Simulation summary

With DFT-r2SCAN, we obtain for monoclinic NbTeS$_4$ (P2$_1$/c) a ρλ figure of merit of 37.7 10⁻¹⁶ Ω m², a best-axis ρλ product of 19.6 10⁻¹⁶ Ω m² and a current spin polarisation (positive for majority spin) of 0.00 %.

With r2SCAN+rVV10, we obtain for orthorhombic Na$_4$CdP$_2$ (Pmn2$_1$) an atomic volume of 24 Å3/atom.

Calculations on tetragonal WOBr$_4$ (I4) with DFT-r2SCAN yield a shear modulus of 6 GPa and a Young modulus of 16 GPa.

Calculations on a hexagonal V$_5$MoN$_6$(11-22) slab (P-62m) with DFT-r2SCAN yield a surface energy γ of 3.1 J/m2.

With DFT-r2SCAN, we obtain for a cubic MgFeH$_3$(111) slab (Pm-3m) a surface energy γ of 1.0 J/m2.

With r2SCAN+rVV10, we obtain for triclinic B$_2$P$_2$H$_{10}$ (P1) a magnetic moment of 0.0 μB/atom.

Calculations on the (10-14) surface of LuTaP2 (P63/mmc) with DFT-r2SCAN yield a surface energy γ of 1.5 J/m2.

Calculations on a monoclinic CsTlZrTe$_3$(100) slab (P2$_1$/c) with DFT-r2SCAN yield an ionization potential (IP) of 4.3 eV.

Calculations on the (10-13) surface of ZnMoN2 (P63mc) with r2SCAN+rVV10 yield a surface energy γ of 2.5 J/m2.

Calculations on tetragonal RbBaBi (P4/nmm) with DFT-r2SCAN yield a density of 4.46 g/cc and a cohesive energy of 2.53 eV per atom.

Calculations on cubic ZrAuGa (F-43m) (carriers: holes) with a thermal average over PBEsol's bands (fitted to HSE06's, with spin-orbit coupling) yield a valence-band conductivity effective mass based on HSE06 bands of 1.396 m0.

With r2SCAN+U, we obtain for triclinic La$_3$YCr$_4$O$_{16}$ (P1) a density of 5.02 g/cc and an energy relative to competing phases of 21 meV atom⁻¹.